First-principles data

| Formula | Space group | Case | Method | Remark | ω<sub>max</sub>(Γ) [cm-1] |
|---|---|---|---|---|---|
| Ga2 In1 O6 Y1 | No. 164 | - | SevenNet-l3i5+D3(BJ) (machine-learned potential) | without LO-TO splitting | 652 |
| Ge1 Mg3 Sb6 Si2 | No. 157 | - | MACE-MPA-0 (machine-learned potential) | without LO-TO splitting | 328 |
| Si1 Ti1 | No. 225 | (001) plane strained biaxially by -1.5% | PET-MAD-S 1.6 (machine-learned potential) | without LO-TO splitting | 450 |
| Ba2 O6 Sn1 Zr1 | No. 123 | - | MACE-MPA-0 (machine-learned potential) | without LO-TO splitting | 662 |
| Cd3 Se1 Te2 | No. 156 | - | PBE+D3 | without LO-TO splitting | 183 |
| Ta3VO10 | Pm | - | MACE-MPA-0+D3(BJ) (machine-learned potential) | without LO-TO splitting | 865 |
| Cd1 Mg3 Ni2 Te6 | No. 6 | - | SevenNet-l3i5 (machine-learned potential) | without LO-TO splitting | 269 |
| Al5 As1 P4 | No. 82 | constrained to the Al<sub>5</sub>P<sub>4</sub>Sb lattice | GFN1-xTB (tight binding) | without LO-TO splitting | 384 |